DFT results

With r²SCAN with HSE06 band edges, we obtain for a Dy_La center in BaLa₂ZnS₅ [I4/mcm] (in the growth regime where the defect forms most readily) a defect formation energy E^f for a mid-gap Fermi level of 0.51 eV. Calculations on Ga vacancy in β-GaSe [P63/mmc] (in the growth that favours it most) with r²SCAN+rVV10 with HSE06 band edges (remark: further charges may be stable) yield a defect formation energy of the +1 charge state for E_F at the valence band edge of 3.00 eV, a defect formation energy of the 0 charge state for E_F at the valence band edge of 2.42 eV, a defect formation energy of the -1 charge state for E_F at the valence band edge of 2.49 eV, a defect formation energy of the -2 charge state for E_F at the valence band edge of 4.16 eV and a defect formation energy of the -3 charge state for E_F at the valence band edge of 5.85 eV. Calculations on a vanadium-for-Mg substitution in β-MgSO₄ with hybrid DFT (HSE06) yield a trap level E_t − E_v (+1/+2) of 0.75 eV, a trap depth E_c − E_t (+1/+2) of 7.09 eV, a trap level E_t − E_v (0/+1) of 3.21 eV, a trap depth E_c − E_t (0/+1) of 4.63 eV, a trap level E_t − E_v (-1/0) of 7.61 eV and a trap depth E_c − E_t (-1/0) of 0.23 eV. Calculations on a V_Al center in InAl₄Sb₅ [Imm2] (4d position, fractional coordinates 0, 0.4, 1.0, optimal growth conditions for forming this defect) with r²SCAN+rVV10 with HSE06 band edges (remark: further charges may be stable) yield a defect formation energy E^f for a mid-gap Fermi level of 1.78 eV. Calculations on a F_O center in Mg₆GeO₈ [Fm-3m] (crystallographic site 24e, x/a = 0.23, y/b = 0, z/c = 0) with hybrid DFT (HSE06) yield a trap level E_t − E_v (-1/+1) of 5.24 eV and a trap depth E_c − E_t (-1/+1) of 0.94 eV. Calculations on a Hᵢ center in half-Heusler TbPtSb (in the growth regime where the defect forms most readily) with r²SCAN with HSE06 band edges yield a defect formation energy of the +1 charge state for E_F at the valence band edge of 1.53 eV and a defect formation energy of the -1 charge state for E_F at the valence band edge of 2.03 eV. With r²SCAN+rVV10 with HSE06 band edges, we obtain for a N_S center in Ta₂Sb₂S₇ [Imm2] (4d position, fractional coordinates 0, 0.11, 0.85, optimal growth conditions for forming this defect) (remark: further charges may be stable) a defect formation energy of the 0 charge state for E_F at the valence band edge of 1.51 eV and a defect formation energy of the -1 charge state for E_F at the valence band edge of 1.60 eV. Calculations on As migration by the interstitial mechanism in SnO2 [P42/mnm] (rutile, charge +3) with DFT (r2SCAN) (remark: r2SCAN's barrier changed by -0.36 eV from the smaller supercell to the larger, so it may not be converged in the cell's size) yield a migration barrier for 3D diffusion of 1.67 eV. With r²SCAN with HSE06 band edges, we obtain for a C_N center in K₃P₆N₁₁ [P4₁32] (8c site at fractional coordinates (0.2, 0.2, 0.2), chemical potentials from the compound's predicted decomposition products) a defect formation energy of the +1 charge state for E_F at the valence band edge of 1.27 eV, a defect formation energy of the 0 charge state for E_F at the valence band edge of 1.80 eV and a defect formation energy of the -1 charge state for E_F at the valence band edge of 3.81 eV. With r²SCAN+rVV10, we obtain for BiCmCl6 [C2] a Bi–Cl nearest-neighbor distance of 2.72 Å and a d_NN(Cm–Cl) of 2.72 Å. With DFT (r2SCAN), we obtain for the (Li_Ga–Fe_Ga) defect complex in GaN a trap level E_t − E_v (0/+1) of 0.14 eV, a trap level E_t − E_v (-1/0) of 0.41 eV and a trap level E_t − E_v (-2/-1) of 1.19 eV. Calculations on the (Hᵢ–P_C) defect complex in cubic diamond (C) with hybrid DFT (HSE06) yield a magnetic moment (q = +1) of 1 μ_B and a magnetic moment (q = 0) of 0 μ_B.